When TaZnGa in Amm2 is calculated with DFT-r2SCAN, the ρλ along the worst axis is 34.0 ×10⁻¹⁶ Ω m².
When CaLa₂Ga₂ in P4/mbm, No. 127 is calculated with DFT-r2SCAN, the ρλ along the worst axis is 39.2 ×10⁻¹⁶ Ω m² and the charge-current spin polarization Pj is 7 %.